- amorphous InGaZnO4 (cooled at 270 K/ps), O atom (bonded to 4 In; 3.60 Å from the defect) at interstitial H (charge +1; as a hydroxyl; nearest metals Zn at 2.4 Å, In at 2.6 Å, Ga at 2.6 Å, In at 2.8 Å and In at 2.9 Å): r2SCAN (remark: such values missed their lab check; a learned potential made the glass) ¹⁷O quadrupole coupling constant (C_Q) -3.75 MHz, η (EFG) 0.86
- WSi2 (I4/mmm, No. 139), Li_{i} migration: optB86b-vdW on r2SCAN geometries (remark: not checked against measurements; may not be converged with the cell's size) formation energy of the highest transition state for Li migration, referenced to bulk Li 5.57 eV
- GaAs, Ta_{Ga} defect: r2SCAN with HSE06 band edges (remark: a charge may not be stable) highest stable charge q 2 e
- amorphous-phase AlOF, reaction AlCl3* → Al vacancy + AlCl3(g) at a top Al atom (originally bonded to 4 F and 2 O), on a reconstructed surface, cell area 1.39 nm²: r2SCAN+rVV10 (remark: not checked against measurements; a state may be metastable; one site of one small amorphous model) E_des(etch product) 4.75 eV
- reaction AlH(PH3)(g) + e⁻ → AlH⁻(g) + PH3(g): B2GP-PLYP-D3(BJ)//ωB97X-D3(BJ) (remark: not checked against measurements) thermochemical threshold at 0 K 0.13 eV
- isolated neutral Al–S atom pair, lowest-lying state found, central collision (b = 0), energy in the centre-of-mass frame: scalar-relativistic Hartree-Fock (remark: not checked against measurements) minimum approach distance at an energy of 1000 eV 0.4045 Å, minimum approach distance at an energy of 3000 eV 0.244 Å
- C-type Y2O3, Ta_{Y} defect, 24d site, 6-fold O coordination, mean distance 2.28 Å: DD-RSH-CAM nearest-neighbour Ta–O distance, charge state -1 1.96 Å, off-centre displacement of the Ta atom at charge -1 0.60 Å, nearest-neighbour Ta–O distance, charge state -2 1.93 Å, off-centre displacement of the Ta atom at charge -2 0.80 Å
- intermediate in the aqueous cleavage of the Ge-H bond of GeH2(GeH3)-H (a cluster model of germanium) by OH⁻, 3 further explicit waters, etchant at 1 mol/L, direct path with no adduct; at this point: with the bond broken and a new group on the center: B3LYP-D4/C-PCM Ge–H(leaving group) distance 3.563 Å, length of the new Ge-O bond 1.826 Å, angle between the newly formed bond and the leaving-group bond 40 °